Simulation summary

We ran DFT (PBEsol) on Ni2ReTi3 (P4/mmm) (+3% uniaxial strain parallel to [100]) and found that its wavenumber of the lowest-lying optical phonon at the Brillouin zone centre (negative if imaginary) is 96.09 1/cm.